* bare TiN(100) versus amorphous HfO2 with 6.7 OH per nm², initial uptake of tetrakis(dimethylamido)hafnium after the inhibitor pyridine (100 Pa; a full layer wherever it stays), precursor at 10 Pa: transition-state theory on rev-vdW-DF2//r²SCAN+rVV10 (no better than guessing on published processes) (remark: this method missed its lab check on sticking probabilities; first steps on ideal surfaces, not a film's selectivity; one patch of a glass that a learned potential made; this approach missed its lab check on selectivity; uptake on TiN(100) may be too low) orders of magnitude in uptake-rate ratio, TiN(100) over HfO<sub>2</sub>, at 150 °C -76.1, orders of magnitude in uptake-rate ratio, TiN(100) over HfO<sub>2</sub>, at 250 °C -63.7, orders of magnitude in uptake-rate ratio, TiN(100) over HfO<sub>2</sub>, at 350 °C -55.1